First-principles data

Crystal; Symmetry; Method; Remark; Energy at which direct absorption first reaches 1 per micrometre [eV]; Calculated absorption threshold measured from the band-gap energy [eV]; Energy at which direct absorption first reaches 10 per micrometre [eV]; Linear absorption coefficient (direct transitions, 589 nm) [per μm]; Theoretical maximum power conversion efficiency of a 0.5 μm thick solar cell from direct absorption [%]
Ca2Zn7F18; P-1, #2; r2SCAN shifted to the HSE06 gap; -; 7.43; 0.75; 8.26; 0.00; 0.0
Na3Sc2(BO3)3; R-3c; r2SCAN shifted to the HSE06 gap; -; 6.39; 1.00; 6.76; 0.00; 0.0
KLaSi(CN2)4; P21212, #18; r2SCAN shifted to the HSE06 gap; -; 5.32; 0.09; 5.48; 0.00; 0.0
Ca(O2)Cl2; C2/m, #12; r2SCAN+rVV10 shifted to the HSE06 gap; -; 5.09; 0.04; 8.60; 0.00; 0.0
Tl2InGaCl6; R-3, #148; r2SCAN+rVV10 shifted to the HSE06 gap; -; 3.37; 0.37; 3.39; 0.00; 1.6
Sm(OH)2F; P21/m, #11; r2SCAN shifted to the HSE06 gap; 4f levels left out; 6.42; 0.05; 8.41; 0.00; 0.0
TlPb2Br5 (thallium dilead pentabromide); I4/mcm, #140; r2SCAN+rVV10 shifted to the HSE06 gap; -; 3.77; 0.05; 3.98; 0.00; 0.3
Sr2GaCmO5; Fmmm; r2SCAN shifted to the HSE06 gap; -; 4.83; 0.23; 5.43; 0.00; 0.0
C15H18N4O3; P21, #4; r2SCAN+rVV10 shifted to the HSE06 gap; -; 4.39; 0.03; 5.11; 0.00; 0.0
Cs3AgTe2O8; P-3m1, #164; r2SCAN shifted to the HSE06 gap; -; 3.66; 0.34; 4.47; 0.00; 0.8
KCdAsCl6; P312; r2SCAN+rVV10 shifted to the HSE06 gap; -; 4.42; 0.03; 4.51; 0.00; 0.0
KLi2BO3; Pnma, #62; r2SCAN shifted to the HSE06 gap; -; 6.71; 0.74; 8.06; 0.00; 0.0
Ba3PbBr8; I4/mmm, #139; r2SCAN+rVV10 shifted to the HSE06 gap; -; 4.80; 0.16; 4.96; 0.00; 0.0
K2VBr4; Cmmm, #65; r2SCAN+U+rVV10 shifted to the HSE06 gap; -; 4.44; 0.52; 5.96; 0.00; 0.0
NaHgAsO4; Cmcm; r2SCAN shifted to the HSE06 gap; -; 3.86; 0.91; 4.51; 0.00; 0.3
SrZrGeO5; C2/c; r2SCAN shifted to the HSE06 gap; -; 5.91; 0.41; 6.52; 0.00; 0.0
CsKBeBr4; P21/m; r2SCAN+rVV10 shifted to the HSE06 gap; -; 6.14; 0.23; 6.84; 0.00; 0.0
C17H11NdO11; P-1, #2; r2SCAN+rVV10 shifted to the HSE06 gap; 4f levels left out; 4.12; 0.08; 4.25; 0.00; 0.0
Rb2BaZn2O4; C2/m; r2SCAN shifted to the HSE06 gap; -; 3.54; 0.27; 4.64; 0.00; 1.0
ZnPdF4; I-4, #82; r2SCAN shifted to the HSE06 gap; -; 3.15; 0.55; 4.26; 0.00; 1.7
K2AuInCl6; P1, #1; r2SCAN+rVV10 shifted to the HSE06 gap; -; 4.25; 0.24; 4.88; 0.00; 0.0
Na2ZnU2(C2O4)6·4H2O; P-1, #2; r2SCAN+U shifted to the HSE06 gap; -; 4.06; 0.73; 5.50; 0.00; 0.6
Fr3IF2; Immm, #71; r2SCAN shifted to the HSE06 gap+SOC; -; 4.52; 0.12; 5.61; 0.00; 0.0
NaInOSe; Pmc21, #26; r2SCAN shifted to the HSE06 gap; -; 2.84; 0.16; 3.49; 0.00; 6.2